Computed values

r²SCAN+rVV10 predicts that a Zn_Ni center in MgScNi4 (F-43m, #216) (1 in 16) has an average DOS within approximately ±0.4 eV of the Fermi level of 0.734 states/eV per atom.

PBEsol predicts that a neutral La_i center in LaAg3Zn2 (P6/mmm, #191) (36-atom cell) (remark: doubtful: a label or description may not fit the structure that was computed) has an average DOS within approximately ±0.4 eV of the Fermi level of 0.489 states/eV per atom.